According to scalar-relativistic Hartree-Fock, an isolated neutral Si–Au atom pair (lowest-energy state found, with respect to the isolated atoms) (remark: not checked against measurements) has an interaction potential at an internuclear distance of 0.6 Å of 887.7 eV, an interaction potential at an internuclear distance of 0.7 Å of 529.1 eV, an interaction potential at an internuclear distance of 0.8 Å of 329.1 eV, an interaction potential at an internuclear distance of 0.9 Å of 206.2 eV, an interaction potential at an internuclear distance of 1 Å of 128.4 eV and an interaction potential at an internuclear distance of 1.1 Å of 80.31 eV.
According to HSE06-D3(BJ)//r2SCAN+rVV10, the etch step (*Ge)2(*GeH)GeH + H2O(g) + H2O(g) → (*Ge)2GeH(OH) + *GeH2 + H2O(g) (H2O breaking the Ge-Ge dimer bond, with a second H2O as the proton's relay) on Ge(100)-(2×1), with one H on each dimer atom (1.28 nm² cell) (remark: its k-points omit Γ, so the gap may be too wide) has a calculated electronic gap of the starting thin slab model, counting surface states of 1.74 eV, a pre-reaction highest occupied energy level of the slab with respect to vacuum of -5.11 eV, a vacuum-referenced lowest unoccupied eigenvalue of the slab prior to the step of -3.37 eV, a calculated thin-slab band gap including surface states after the reaction step and removal of any gaseous product of 1.85 eV, an E_HOMO − E_vac of the slab (after the step, any gaseous product desorbed) of -4.99 eV and a bottom of the slab's unoccupied states relative to vacuum at the end of the step, with any evolved gas removed of -3.14 eV.
At the HSE06 level, the F-for-O substitution in amorphous In-Zn oxide with 1 In to every 1 Zn (first coordination shell of the O site before defect formation: Zn 1.96 Å, In 2.09 Å, In 2.14 Å, Zn 2.22 Å) (remark: a learned potential made the glass; not checked against measurements; one site in one model) shows a reaction energy for filling the oxygen vacancy with ½F₂ (charge state 0 → +1, Fermi level at the CBM, negative if favorable) of -4.82 eV and a reaction energy for filling the oxygen vacancy with ½F₂ (charge state +2 → +1, Fermi level at the CBM, negative if favorable) of -4.05 eV.
At the HSE06 level, Nᵢ–Ge(Si) in Si (charge 0, spin 1/2, about Cs symmetry, nucleus: Ge with 4 Si at 2.41 to 2.49 Å, part of the defect, 3.98 Å from the atom with the most spin) (remark: the isotropic part lacks core polarization) shows a ⁷³Ge Fermi contact hyperfine interaction of 0.01 MHz and a ⁷³Ge axial hyperfine parameter b (defined by A∥ = a + 2b) of 0.04 MHz.